Calculated properties

Within r2SCAN+rVV10, Ge(NH3)2F4 in P2_1/c is found to have an energy offset between the first and second valence bands of 0.01 eV.

Within r²SCAN, Zr3Zn2Al4 in C2/m is found to have a shear modulus of 86.3 GPa, an elastic modulus (E) of 208 GPa, a ν of 0.20, a ρ of 5.37 g cm⁻³, a bulk modulus B of 116 GPa and a universal anisotropy index (5G_V/G_R + K_V/K_R − 6) of 0.26.

Within r²SCAN, Ni2CuAl in I4/mmm is found to have a size of the Cu NMR quadrupolar coupling C_Q of 8.92 MHz, a highest pure quadrupole resonance frequency of copper of 4.46 MHz, an EFG V_zz (Al) of -0.44 ×10²¹ V/m², an EFG asymmetry parameter η at the Al site of 0.00, a size of the Al NMR quadrupolar coupling C_Q of 1.56 MHz and a highest pure quadrupole resonance frequency of aluminum of 0.469 MHz.

La2ZnAl in P4/mmm was studied in r²SCAN (remark: metallic, and in good metals electrons carry most of the heat), where its bulk-to-shear modulus ratio equals 1.81, its longitudinal sound velocity equals 3.82 km/s, its v_t equals 2.15 km/s, its mean sound velocity v_m equals 2.39 km/s, its θ_D equals 237 K and its minimum phonon thermal conductivity equals 0.50 W m-1 K-1.

Within r2SCAN+rVV10, K2PtCl6-type Rb2HfCl6 is found to have an average QTAIM atomic volume of Rb of 27.5 Å^3, an average QTAIM atomic volume of Hf of 11.2 Å^3 and an average QTAIM atomic volume of Cl of 30.9 Å^3.

SrCaS2 in P4/nmm was studied in r2SCAN+rVV10, where its volume equals 25 Å³/atom.

Within r²SCAN, RaFe2S4 in I4/m is found to have a minimum iron–sulfur bond distance d_min of 2.22 Å and a minimum radium–sulfur bond distance d_min of 3.40 Å.

SrOsTeO6 in P312 was studied in r²SCAN, where its E(VB) − E(VB−1) in the spin channel of the valence-band maximum equals 0.62 eV.

Within r²SCAN, NaAl(SO4)2 in C2/m is found to have a formation energy per atom of -2.0 eV/atom.

Within r2SCAN+rVV10 shifted to the HSE06 gap, CrPSe3 in Pnma is found to have a calculated energy difference ΔE (absorption onset minus band gap) of 0.32 eV, a direct absorption edge (α = 10 μm⁻¹) of 1.64 eV, a direct-transition absorption coefficient α(589 nm) of 26 per μm and an ideal solar cell efficiency for a 0.5 μm thick absorber with direct absorption only of 18.5 %.

Within r2SCAN+rVV10, MoTe4Br in P-1 is found to have a shear modulus of 11.3 GPa, an elastic modulus (E) of 29.3 GPa, a ν of 0.30, a ρ of 6.22 g cm⁻³, a bulk modulus B of 21.1 GPa and a universal anisotropy index (5G_V/G_R + K_V/K_R − 6) of 4.6.

Within r2SCAN+rVV10, TlUH2Br8 in P-1 is found to have a conduction-band effective mass of 10.00 mₑ.